Simulation summary

Calculations on RuPt4NiSi4 (Amm2) with r2SCAN+SOC yield a density of electronic states g(E) within roughly 0.2 eV on either side of the Fermi level of 0.451 states/eV per atom.

With r2SCAN, we obtain for MnAuZn6 (P4/mmm) (spins antiparallel between neighbouring (100) planes) (remark: doubtful: it includes the strain energy of another functional's geometry) an energy difference ΔE with respect to the ferromagnetically initialised state of 111.1 meV per Mn atom.

With r2SCAN, we obtain for CuTePSe (R3m) a calculated bandgap energy of 0.15 eV.

Calculations on Cu5Al4 (I4/mmm) ([100] axis strained by -3%, remaining dimensions unchanged) with PBEsol yield a density of electronic states g(E) within roughly 0.2 eV on either side of the Fermi level of 0.310 states/eV per atom, an energy relative to the unstrained structure of 6.671 meV per atom and an axial stress under uniaxial loading (tensile positive) of -6.087 GPa.

Calculations on FeRhNi2 (P4/mmm) with PBEsol yield an elastic constant C12 of 197.6 GPa, an elastic constant C13 of 178.8 GPa, an elastic constant C33 of 325.8 GPa, an elastic constant C44 of 150.5 GPa, a maximum local spin moment of 2.852 Bohr magnetons and a Hill-averaged Poisson ratio of 0.296.

Calculations on PtSi2 (Pnnm) with r2SCAN yield a ρ_calc of 8.702 g cm⁻³, an average nearest-neighbor distance of 2.392 Å, a lattice parameter a of 5.623 Å, a cell parameter along the b axis of 6.048 Å, a lattice parameter c of 2.820 Å and an average Si-site bond length (4 nearest neighbors) of 2.442 Å.

With PBEsol, we obtain for wolframite InTaO4 (P2/c) (+2% biaxial strain in the (010) plane) a median optical transition energy of 6.972 eV, an energy relative to the unstrained structure of 8.072 meV per atom and an average in-plane stress (tensile positive) of 5.548 GPa.

With r2SCAN, we obtain for ScMn3S4 (R-3m) an atomic volume of 17.4 Å³/atom.